With PBEsol, we obtain for the (100) surface of Ag2Al (P4/nmm) (7.1 Å film) (remark: doubtful) an electronic density of states near the Fermi level (within about 0.2 eV) of 0.452 states/eV per atom.

With optB88-vdW, we obtain for a nanosheet of ordered W₀.₅Mo₀.₅S₀.₅Se₁.₅ (remark: doubtful) an E_vac − E_VBM of 5.81 eV.

With HSE06, we obtain for the (110) face of RhFeTi₄ (#123) (film thickness 8.5 Å) an electronic density of states near the Fermi level (within about 0.2 eV) of 0.649 states/eV per atom.

Calculations on the Bi_Te defect in Li₈N₂Te (#109) (sublattice concentration 1/4) with PBEsol yield a ΔE_sub of 2.15 eV.